Computed values

r2SCAN predicts that the (114) TaBO4 surface in I4_1/a has a surface energy per unit area of 0.65 J m-2.
the study of a defect (r2SCAN, against HSE06's band edges) gives a silver interstitial in monoclinic ZrO2 in P2_1/c an Ag_i formation energy (EF at midgap, elemental Ag reference) of 3.94 eV.
r2SCAN+rVV10 gives Ba3(O2)7 in Amm2 a formation energy per atom of -1.14 eV per atom.
r2SCAN predicts that Fe2CoPd2 in I4/mmm has a ρ of 9.68 g/cm3, a formation energy with respect to competing phases of 34 meV per atom, an E_coh of 4.59 eV per atom and a DOS(EF) of 0.56 per eV per atom.
r2SCAN predicts that BaGdB3C3F in Cmce has a V/N of 12.3 Å^3/atom.
RPBE predicts that the (11-21) surface of Mo3Fe3SiP2 in P-62m has a RPBE molecular adsorption energy of N2 of -0.49 eV.
r2SCAN gives Hf6Pd4Pt3Ge4As3 in R3 a shear modulus of 42 GPa and an elastic modulus of 114 GPa.
r2SCAN predicts that Zn5SCl4 in I41/a has a ρ of 2.54 g/cm3, a formation energy with respect to competing phases of 200 meV per atom and an E_coh of 2.37 eV per atom.
HSE06+D3 gives SbAsTe3 in C2/m a total magnetic moment per atom of 0.00 μ_B/atom.
r2SCAN predicts that IrVO4 in Cmmm has a V/N of 10.2 Å^3/atom.
r2SCAN gives Mg3Rh3Bi in R-3m a V/N of 17.7 Å^3/atom.
HSE06 predicts that PbLa31O32Se8S16 in Pmm2 has a calculated E_gap of 0.88 eV.